Calculated properties

formula	space group	case	functional	result
Bi2Mn2Ba	I4/mmm	(101) face, top layer Bi, then Mn, from the bulk band edges	r2SCAN+rVV10	VBM depth below vacuum 4.4 eV
InNb4Ti	Cmmm	(110) face, top layer In, then Nb and, on the other side, top layer Nb, then Nb and Ti	DFT-r2SCAN	average surface formation energy 2.18 J/m2; average of the principal surface stresses (mean of both faces, tension positive) 2.1 N/m